Calculated properties

- tetragonal La4Th (I4/mmm, no. 139): r2SCAN density 7.27 g/cm³, cohesive energy 4.32 eV/atom
- monoclinic RbCuTeS3 (P21/m, no. 11): r2SCAN density 3.47 g/cm³, energy above competing phases 75 meV/atom, cohesive energy 3.09 eV/atom
- orthorhombic PbBiAsTe (Pmm2, no. 25): vdW-DF3-opt2 density 8.10 g/cm³, states at Fermi level 0.036 per eV per atom
- trigonal CdSnTeO6 (P312, no. 149): r2SCAN density 6.50 g/cm³, energy above competing phases 28 meV/atom, cohesive energy 4.05 eV/atom
- trigonal Zr2N2Se (P-3m1, no. 164): r²SCAN+rVV10 density 6.31 g/cm³, cohesive energy 6.78 eV/atom
- rhombohedral CsTlF2 (R-3m, no. 166): r2SCAN density 6.43 g/cm³, energy above competing phases 41 meV/atom, cohesive energy 3.46 eV/atom
- orthorhombic ScTaO4 (Cmmm, no. 65): r2SCAN density 6.76 g/cm³, cohesive energy 7.32 eV/atom
- SrPdZn (Pnma): r2SCAN density 6.46 g/cm³, energy above competing phases -11 meV/atom, cohesive energy 3.02 eV/atom, states at Fermi level 0.37 per eV per atom
- NaBePO4 (Pc): r²SCAN+rVV10 density 2.43 g/cm³, cohesive energy 5.50 eV/atom; vs observed: NaBePO4 (beryllonite, P21/c): density = 2.81 g/cm³
- orthorhombic MoZnB (Cmcm, no. 63): r2SCAN density 8.19 g/cm³, cohesive energy 4.68 eV/atom, states at Fermi level 0.365 per eV per atom
- tetragonal Sm3Ta2N6 (I4/mmm, no. 139): r2SCAN density 9.48 g/cm³, energy above competing phases -4 meV/atom, states at Fermi level 0.12 per eV per atom
- cubic IrZn (Pm-3m, no. 221): r2SCAN density 15.81 g/cm³, energy above competing phases 70 meV/atom, cohesive energy 4.47 eV/atom, states at Fermi level 0.79 per eV per atom
- cubic MgNi3H (Pm-3m, no. 221): r2SCAN density 6.88 g/cm³, energy above competing phases 47 meV/atom, cohesive energy 3.71 eV/atom, states at Fermi level 0.56 per eV per atom
- tetragonal Pd3Al2Ge4 (I4/mcm, no. 140): r2SCAN density 7.49 g/cm³, energy above competing phases 277 meV/atom, cohesive energy 4.12 eV/atom, states at Fermi level 0.32 per eV per atom
- MgPt2Al2 (P-3m1): PBEsol density 9.40 g/cm³, states at Fermi level 0.35 per eV per atom
- orthorhombic TiGeSi (Cmcm, no. 63): r2SCAN density 5.43 g/cm³, energy above competing phases 83 meV/atom, cohesive energy 4.86 eV/atom, states at Fermi level 0.28 per eV per atom
- tetragonal YbCoIn5 (P4/mmm, no. 123): r2SCAN density 8.73 g/cm³, energy above competing phases 2 meV/atom, cohesive energy 2.96 eV/atom, states at Fermi level 0.43 per eV per atom
- B2 RhAl (Pm-3m): r2SCAN density 8.17 g/cm³, energy above competing phases -177 meV/atom, cohesive energy 5.68 eV/atom, states at Fermi level 0.22 per eV per atom; vs observed: density = 8.1 g/cm³ (X-ray)
- monoclinic ThCBr (C2/m, no. 12): r²SCAN+rVV10 density 7.63 g/cm³, energy above competing phases -85 meV/atom, cohesive energy 6.44 eV/atom, states at Fermi level 0.38 per eV per atom
- triclinic Hg2Mo2O7 (P-1, no. 2): r2SCAN density 7.06 g/cm³, energy above competing phases 8 meV/atom, cohesive energy 4.54 eV/atom
- hexagonal GaTeCl (P63mc, no. 186): r²SCAN+rVV10 density 4.22 g/cm³, energy above competing phases 32 meV/atom, cohesive energy 3.13 eV/atom; vs observed: GaTeCl (phase not stated): density = 4.17 g/cm³
- TiNiSi-type YPdAl: r2SCAN density 6.21 g/cm³, energy above competing phases -51 meV/atom, cohesive energy 4.85 eV/atom, states at Fermi level 0.44 per eV per atom
- CaN8 (Im-3m): r2SCAN density 1.47 g/cm³, energy above competing phases 39 meV/atom, cohesive energy 4.68 eV/atom, states at Fermi level 0.43 per eV per atom
- cubic CaPdH (P213, no. 198): r2SCAN density 5.37 g/cm³, energy above competing phases 262 meV/atom, cohesive energy 3.27 eV/atom, states at Fermi level 0.13 per eV per atom